Simulation summary

crystal; space group; functional; remark; result
Ga2SeS; R3m; PBE+D3(BJ); doubtful; "volumetric mass density 4.552 g/cc; c 23.36 angstrom"
titanium orthosilicate (TiSiO4); Cmmm; r²SCAN; -; CBM effective mass 0.88 m_0